crystal; symmetry; system; theory; remark; result
AlSb; P42/mnm; (100) surface, 11.2 Å film; DFT-PBEsol; -; "mean nearest-neighbour distance 2.654 Å; distance between the top and bottom atomic planes of the slab 7.840 Å; shortest interatomic distance 2.624 Å"
GaAl5P6; R3; Ni substituting for Al (site 2 of 3), 1 in 20; DD-RSH-CAM; -; "cell spin magnetic moment 3 μ_B; maximum local spin moment 1.763 μ_B"
tetragonal CrWTa4; P4/mmm; -; r²SCAN+rVV10; -; density of states within about 0.4 eV of the Fermi energy 0.995 states/eV per atom
tetragonal CoMn3 (110) surface; P4/mmm; 5.9 Å film; DFT-PBEsol; doubtful; "mean nearest-neighbour distance 2.399 Å; distance between the top and bottom atomic planes of the slab 4.173 Å; shortest interatomic distance 2.355 Å"
tetragonal RuHfPb2O6; I4/m; -; DFT-PBEsol; -; "density of states within about 0.4 eV of the Fermi energy 0.320 states/eV per atom; spin polarization near the Fermi level -58.00 %; maximum local spin moment 1.150 μ_B"
monoclinic CdPb4TeSSe3; Pm; -; DFT-PBEsol; -; "crystal density 8.057 g cm⁻³; mean nearest-neighbour distance 2.948 Å; unit-cell parameter a 7.419 Å; lattice constant b 4.276 Å; c 17.56 Å; conventional unit-cell parameter β 98.19 °"
monoclinic Ni2MgO4; C2/m; Zn-for-Ni substitution (site 1 of 3), 1 in 8; DFT-r2SCAN; -; "unit-cell parameter a 10.03 Å; lattice constant b 5.818 Å; c 5.859 Å; avg. dopant–NN distance (6 neighbors) 2.081 Å; lattice volume change on a per-atom basis 0.678 %"
monoclinic Nb3CaO8; Cm; neutral Nb self-interstitial, 36-atom cell; DFT-PBEsol; -; largest displacement magnitude among host-lattice atoms 0.865 Å